Calculated properties

SOGGA predicts that MgLaZn2In (No. 22) has a N(E) within ~0.4 eV of E_F of 0.563 states/eV per atom. MACE-MPA-0+D3(BJ) (machine-learned potential) predicts that InAlGa2P3Sb (No. 6) has a G_H of 31.93 GPa, an isotropic Young's modulus in the Voigt–Reuss–Hill (VRH) scheme of 83.87 GPa, a highest phonon frequency at q = 0 for the cell used in the calculation of 392.4 cm-1, a mixing energy relative to InGa3P3Sb and InAl3P3Sb in the Pm structure of -7.713 meV atom⁻¹, a ν (Hill average) of 0.313 and an empirically predicted hardness H_V of 4.821 GPa. r2SCAN meta-GGA predicts that a Ti6In2N(111) slab (No. 225) (4.8 Å film) has a WF of 4.61 eV. BEEF-vdW predicts that an atomically thin sheet of ordered W0.5Mo0.5S2 (No. 35) (2 layers) has an ionization potential of 5.75 eV. r2SCAN+rVV10 predicts that a Vac_{Se}× center (site 1 of 6) in PdZrMoSe6 (No. 8) (27-atom cell, from the pure elements) has a ΔE_f of 1.33 eV. MS1 predicts that a Vac_{Nb}× center in Nb2FePtSn2 (No. 122) (24-atom cell, from the pure elements) (remark: doubtful: it includes the strain energy of another functional's geometry) has a ΔE_f of 2.52 eV. r2SCAN+rVV10+SOC predicts that a Pb_{Zn} center in stannite-type Cu2ZnGeS4 (1 in 4) (remark: doubtful: it includes the strain energy of another functional's geometry) has a substitutional energy of 2.22 eV. r2SCAN meta-GGA predicts that an YPd2Si2(100) slab (No. 139) (10.2 Å film) has a N(E) within ~0.2 eV of E_F of 0.549 states/eV per atom.